compound  symmetry  case  functional  remark  result
tetragonal MoPtNi2  I4/mmm  -  DFT-PBEsol  -  volume 12.7 Å³/atom
CaPdMnGe2  I-4m2  (100) surface, 6.2 Å film  r2SCAN+rVV10  doubtful: it includes the strain energy of another functional's geometry  surface energy 1.42 J/m2
tetragonal Rh4PtAl5  P4/mmm  neutral V_Rh center (site 1 of 2), 40-atom host supercell, chemical potentials taken from the elemental phases  DFT-PBEsol  -  formation energy 2.26 eV
trigonal SrRu2O6(10-11) slab  P-31m  10.2 Å thin film  DFT-HSE06  doubtful: it includes the strain energy of another functional's geometry  surface energy 0.18 J/m2
tetragonal LaPdAgSn2  P4/nmm  neutral V_Sn center (4-fold site), 30 atoms per supercell  DFT-HSE06  -  density of states within about 0.4 eV of the Fermi level 0.377 states/eV per atom
orthorhombic RbKC2(010) slab  Pnma  5.7 Å thin film  DFT (LDA)  -  electron affinity 1.06 eV
tetragonal ZrAl2Si(100) slab  I4/mmm  5.7 Å thin film  DFT-HSE06  doubtful  work function 4.47 eV
tetragonal Ca2ScAg3  P4/mmm  Cd_Ag center (14-fold site), site fraction 1/12  DFT-r2SCAN  -  density of states within about 0.4 eV of the Fermi level 0.700 states/eV per atom
tetragonal Hf5C4N(001) slab  I4/m  6.9 Å thin film  optPBE-vdW  doubtful: it includes the strain energy of another functional's geometry  surface energy 1.92 J/m2
hexagonal PdCoGe  P-62m  -  DFT-r2SCAN  not the ground state  lattice constant a 6.882 Å; lattice constant c 3.034 Å
monoclinic BaAl4O7  C2/c  neutral V_Al center (site 2 of 2), 48 atoms per supercell  DFT-HSE06  -  calculated widest gap near the Fermi level 3.079 eV; calculated gap between filled and empty levels 1.910 eV; net spin moment of the cell 3 μB; largest spin moment on one atom 0.774 μB
monoclinic InRhBr6  C2  -  MACE-MPA-0+D3(BJ) (machine-learned potential)  -  shear modulus (Hill average) 10.35 GPa; Young's modulus (Hill average) 25.74 GPa; Poisson's ratio (Hill average) 0.243